r²SCAN+U gives trigonal Mn<sub>2</sub>NiO<sub>6</sub> (P-31m) a 298 K rms displacement ⟨u_c²⟩^(1/2) of nickel atoms of 0.067 angstrom, a root mean square atomic displacement (Ni, ⊥ c, 298 K) of 0.061 angstrom, a 298 K rms displacement ⟨u_c²⟩^(1/2) of manganese atoms of 0.064 angstrom, a root mean square atomic displacement (Mn, ⊥ c, 298 K) of 0.060 angstrom, a 298 K rms displacement ⟨u_c²⟩^(1/2) of oxygen atoms of 0.082 angstrom and a root mean square atomic displacement (O, ⊥ c, 298 K) of 0.071 angstrom. r²SCAN+U gives Ag2NiF4 (Pbam) a F rms displacement from equilibrium along a, ⟨u_a²⟩^(1/2), at 298 K of 0.118 angstrom, an rms displacement of F along the b axis at 298 K of 0.130 angstrom and a 298 K rms displacement ⟨u_c²⟩^(1/2) of fluorine atoms of 0.118 angstrom.